Simulation summary

## V2Cu (P2_1/m)
DFT (r2SCAN) results
total magnetic moment per atom: 0.00 μB per atom

## Rh3InPbS2 (R-3m)
r2SCAN+rVV10 results
total magnetic moment per atom: 0.00 μB per atom

## Rh2UO6 (P42/mnm)
DFT (r2SCAN) results
total magnetic moment per atom: 0.00 μB per atom

## Li2BeGeSe4 (I-4)
DFT (r2SCAN) results
total magnetic moment per atom: 0.00 μB per atom

## Tl2Sn2S3 (C2/c)
hybrid DFT (HSE06) results
total magnetic moment per atom: 0.00 μB per atom

## Sc8GaS4 (I4/m)
DFT (r2SCAN) results
total magnetic moment per atom: 0.00 μB per atom

## MnAlSbO5 (Pbam)
r2SCAN+U results
total magnetic moment per atom: 0.00 μB per atom

## TiV2C (Cmcm)
DFT (PBEsol) results
total magnetic moment per atom: 0.00 μB per atom

## AgCu2SbTe4 (I-42m)
r2SCAN+rVV10 results
total magnetic moment per atom: 0.00 μB per atom

## CuSnIrS4 (P4_122)
r2SCAN+rVV10 results
total magnetic moment per atom: 0.00 μB per atom

## YO (yttrium(II) oxide) (R-3m)
DFT (r2SCAN) results
total magnetic moment per atom: 0.00 μB per atom

## ordered Mg0.5Zn0.5S (I-42d)
r2SCAN+rVV10 results
total magnetic moment per atom: 0.00 μB per atom

## LiY4Al3 (I4/mmm)
DFT (r2SCAN) results
total magnetic moment per atom: 0.00 μB per atom

## CaB4 (calcium tetraboride) (Pnma)
DFT (r2SCAN) results
total magnetic moment per atom: 0.00 μB per atom

## TaTe5 (Cmcm)
rev-vdW-DF2 results
total magnetic moment per atom: 0.00 μB per atom

## MgAl2 (Fd-3m)
DFT (r2SCAN) results
total magnetic moment per atom: 0.00 μB per atom

## DyLu2Co9 (R-3m)
DFT (PBEsol) results
remark: 4f moments left out
total magnetic moment per atom: 0.88 μB per atom

## Ta2Ir6B (Fm-3m)
DFT (r2SCAN) results
total magnetic moment per atom: 0.00 μB per atom

## Rb2PdF6 (Fm-3m)
r2SCAN+rVV10 results
total magnetic moment per atom: 0.00 μB per atom

## Hf2CuGa3 (Cm)
vdW-DF-cx results
total magnetic moment per atom: 0.00 μB per atom

## TlPdF6 (P-1)
r2SCAN+rVV10 results
total magnetic moment per atom: 0.00 μB per atom

## MgZrO3 (magnesium zirconium trioxide) (R-3)
hybrid DFT (HSE06) results
total magnetic moment per atom: 0.00 μB per atom

## Sc5BiSb4 (C2/m)
DFT (r2SCAN) results
total magnetic moment per atom: 0.00 μB per atom

## ScP5O14 (Pnma)
DFT (r2SCAN) results
total magnetic moment per atom: 0.00 μB per atom

## Sr2V3O9 (Cc)
r2SCAN+U results
total magnetic moment per atom: 0.00 μB per atom

## Sr4V4O11 (C2)
DFT (r2SCAN) results
total magnetic moment per atom: 0.00 μB per atom

## Ag2CdSiS4 (Pmn2_1)
DFT (r2SCAN) results
total magnetic moment per atom: 0.00 μB per atom

## ordered ZnSe0.25S0.75 (P-43m)
r2SCAN+rVV10 results
total magnetic moment per atom: 0.00 μB per atom

## CaNb6Sn6 (P6/mmm)
r2SCAN+rVV10 results
total magnetic moment per atom: 0.00 μB per atom

## ZnCr2O4 (zinc chromite) (Fd-3m)
r2SCAN+U results
total magnetic moment per atom: 0.00 μB per atom

## TiTa3 (Amm2)
DFT (r2SCAN) results
total magnetic moment per atom: 0.00 μB per atom

## BaO3 (Aea2)
DFT (r2SCAN) results
total magnetic moment per atom: 0.00 μB per atom